{"compound": "PtVHfTe6", "space_group": "#156", "method": "PBE+D3(BJ)", "magnetization M [Bohr magnetons per atom]": 0.17}
{"compound": "Ni2PtCoMo4", "space_group": "#123", "method": "WC", "magnetization M [Bohr magnetons per atom]": 0.13}